Calculated properties

When Cu<sub>2</sub>La<sub>3</sub>Ni<sub>7</sub> (100) (space group No. 12) (film thickness 4.1 Å) is calculated with r2SCAN meta-GGA, the work function is 3.36 eV.